Sc3GaO6 (#146) was studied in MACE-MPA-0 (machine-learned potential), where its formation energy referenced to the R-3c phases of Sc2O3 and Ga2O3 equals 20.55 meV/atom.
Within GGA-PBE, ScGaO3 (#161) is found to have a formation energy referenced to the R-3c phases of Sc2O3 and Ga2O3 of 27.12 meV/atom.
Sc5Ga3O12 (#146) was studied in HSE (remark: doubtful: it includes the strain energy of another functional's geometry), where its formation energy referenced to the R-3c phases of Sc2O3 and Ga2O3 equals 25.09 meV/atom.